Simulation summary

At the GGA-PBEsol level, ordered Mg3Sb1.5As0.5 [#8] shows an average nearest-neighbor distance around Sb (CN = 7) of 2.931 Å and an average nearest-neighbor distance around As (CN = 7) of 2.833 Å.